Computed values

1. XeF$_2$ on clean monoclinic HfO$_2$($\bar{1}$11), coverage 0.76 × 10¹⁴ cm⁻², molecular state: r2SCAN+rVV10 (remark: at best metastable, as a reacted form is lower in r2SCAN+rVV10) shortest F-Hf bond length between adsorbate and surface 2.24 Å, largest change in Xe-F bond length on adsorption 0.107 Å